Calculated properties

Within transition-state theory on r²SCAN+rVV10, trichloro(cyclopentadienyl)hafnium adsorbed on a full inhibitor layer of aniline (bound by aniline → C6H6N* + ½ H2; 1.9 per nm²), less one molecule per cell, on bare Ru(0001) (1.57 nm² cell, gas at 10 Pa) (remark: not checked against measurements; with estimated vibrations) is found to have a log10 θeq of the intact molecule at 250 °C, neglecting reactions of 0.0. Within transition-state theory on r²SCAN+rVV10, pivalic acid adsorbed on SiOCH, modeled as methylated amorphous SiO₂ with 2.8 Si-CH₃ and 1.4 OH per nm² (A = 1.45 nm², P = 10 Pa) (remark: not checked against measurements; one patch of a glass that a learned potential made; the slab may have a lower form) is found to have a log10 θeq of the intact molecule at 250 °C, neglecting reactions of -5.6. H2O adsorbed on a full inhibitor layer of pivalic acid (bound by tBuCOOH + NH2* → C5H9O2* + NH3; 3.4 per nm²) on a-Si₃N₄ with 4.3 NH₂/nm² and 4.3 NH/nm² (A = 1.16 nm², P = 10 Pa) was studied in transition-state theory on HSE06-D3(BJ)//r²SCAN+rVV10 (remark: r2SCAN+rVV10 missed its lab check on layers' densities and losses; one patch of a glass that a learned potential made; the slab has a lower form), where its log10 θeq of the intact molecule at 250 °C, neglecting reactions equals -9.3. Bis(ethylcyclopentadienyl)ruthenium adsorbed on a full inhibitor layer of butylphosphonic acid (bound by BuPO3H2 + OH* → PC4H10O3* + H2O; 3.3 per nm²), less one molecule per cell, on amorphous HfO₂ with 6.7 OH per 100 Å² of surface (A = 1.19 nm², P = 10 Pa) was studied in transition-state theory on rev-vdW-DF2//r²SCAN+rVV10 (remark: not checked against measurements; one patch of a glass that a learned potential made; with estimated vibrations), where its log10 θeq of the intact molecule at 250 °C, neglecting reactions equals -2.9.